Simulation summary

## thermal ALD of Ru on Ru(0001) from Ru(chd)(CO)3, then HI, then H2, doses: 10 Pa for 2 s then 100 Pa for 10 s then 100 Pa for 10 s, with 5 s purges, chd: 1,3-cyclohexadiene
a mean-field microkinetic model on RPBE//rev-vdW-DF2 (worse than guessing on published processes) results
remark: this model missed its lab check; the model has no sink for the precursor's carbon, so any that stays limits growth; unlimited, CVD-like growth from an endless supply of gas
net growth per cycle (GPC) of Ru at 100 °C: 0.80 atoms/nm²
net growth per cycle (GPC) of Ru at 200 °C: 150 atoms/nm²
net growth per cycle (GPC) of Ru at 300 °C: 2900 atoms/nm²